formula; case; theory; remark; result
amorphous In-Ga oxide (In:Ga = 1:5); "Ga atom (bonded to 4 O; to 5 O without the defect; 2.58 Å from the defect) at an O vacancy (charge +2; the missing O was bonded to 3 Ga; nearest metals Ga at 2.1 Å, Ga at 2.6 Å, Ga at 2.7 Å, Ga at 3.1 Å and Ga at 3.4 Å)"; r²SCAN; "such values missed their lab check; a learned potential made the glass; includes a lasting rearrangement of the glass"; "⁷¹Ga quadrupolar coupling constant C_Q 16.7 MHz; electric field gradient asymmetry parameter 0.88"
hydroxylated (1̄11) face of monoclinic-phase HfO₂ with singly coordinated OH at 2.3 nm⁻² and bridging OH at 2.3 nm⁻²; band of the scissor of CH2 bonded to C and S (one mode per cell) at the reacting site after the step OH* + EtSH → SEt* + H2O, 1.3 nm² cell; rev-vdW-DF2; "such values missed their lab check in r2SCAN+rVV10; the product may have lower forms"; wave number (harmonic) 1420 cm-1